Compound & Space group & Case & Method & Result \\
\hline
ordered WGe$_{0.5}$Si$_{1.5}$ & Amm2 & - & r²SCAN+rVV10 & density of electronic states g(E) within roughly 0.2 eV on either side of the Fermi level 0.079 states/eV per atom \\
NbCdI$_4$ & C2/m & - & DFT-LDA & density of electronic states g(E) within roughly 0.2 eV on either side of the Fermi level 0.678 states/eV per atom \\
TiPt$_5$P & P4/mmm & - & HSE06 hybrid DFT & density of electronic states g(E) within roughly 0.2 eV on either side of the Fermi level 0.407 states/eV per atom \\
CuHf3N4 & Pm-3m & - & OFR2 & density of electronic states g(E) within roughly 0.2 eV on either side of the Fermi level 0.284 states/eV per atom \\
La$_2$NiAg & P4/mmm & - & PBEsol+SOC & density of electronic states g(E) within roughly 0.2 eV on either side of the Fermi level 1.120 states/eV per atom \\
VSnSSe3 & Cm & on the lattice of ZrSnSSe3 & r²SCAN+SOC & density of electronic states g(E) within roughly 0.2 eV on either side of the Fermi level 0.335 states/eV per atom; maximum local spin moment 1.516 μB; maximum on-site orbital magnetic moment (absolute value) 0.039 μB \\
WCoP & P-62m & - & DFT (PBEsol) & density of electronic states g(E) within roughly 0.2 eV on either side of the Fermi level 0.653 states/eV per atom \\
CaY$_2$InN & P4/mmm & - & rSCAN & density of electronic states g(E) within roughly 0.2 eV on either side of the Fermi level 0.131 states/eV per atom \\